DFT results

* Cs2CoAs2 (#38): r2SCAN+rVV10 formation energy -0.42 eV/atom
* Ba3Fe4MoO12 (#1): r2SCAN+U formation energy -2.29 eV/atom
* Li5Ho3(CN2)7 (#12): r2SCAN+rVV10 formation energy -0.87 eV/atom
* CrAsO3 (#163): r2SCAN+rVV10 formation energy -1.90 eV/atom
* KTi2F7 (#83): r2SCAN+U formation energy -3.58 eV/atom
* Na2LiAgF6 (#225): r²SCAN formation energy -2.24 eV/atom
* Nb2InB2 (#127): r²SCAN formation energy -0.22 eV/atom
* Nb2GaC MAX phase: r²SCAN formation energy -0.60 eV/atom
* Na2CuFe3O8 (#12): r²SCAN formation energy -1.43 eV/atom
* CsNiMnF6 (#74): r2SCAN+U formation energy -2.75 eV/atom
* Tl2ZrSnS4 (#15): r2SCAN+rVV10 formation energy -1.01 eV/atom
* WCrB4 (P6/mmm): r²SCAN formation energy -0.26 eV/atom
* Sr3WO6 (P21/c): r²SCAN formation energy -2.99 eV/atom
* MgB2O4 (I-4): PBE formation energy -2.50 eV/atom
* rhombohedral perovskite CsGeI3: r²SCAN formation energy -0.94 eV/atom
* V5IrSi2 (Pmmm): r²SCAN formation energy -0.61 eV/atom